{"formula": "CHC(O)CHCC(C)CC/Ru(10-11)", "xc": "rev-vdW-DF2", "shortest adsorbate-to-substrate C–Ru bond distance [Å]": 1.98, "shortest adsorbate-to-substrate O–Ru bond distance [Å]": 2.10, "max. C-C bond length (adsorbate) [Å]": 1.46, "C-O bond length of the adsorbed species [Å]": 1.37}